P63/mmc Zr(10-10) on P21/c GeS2(001), fit 2; r2SCAN+rVV10; shortest distance across: 2.51 Å; interface dipole: -0.902 eV